r2SCAN+rVV10 gives zinc acetate dihydrate (C4H10O6Zn) in C2/c an electron effective mass of 1.60 electron masses.
DFT-r2SCAN predicts that LaY3S6 in P2_1/m has an electron effective mass of 0.76 electron masses.
DFT-r2SCAN gives K3Na3N2O8 in Pbcn an electron effective mass of 0.52 electron masses.
r2SCAN+rVV10 gives C21H15BrN2S in P-1 an electron effective mass of 9.00 electron masses.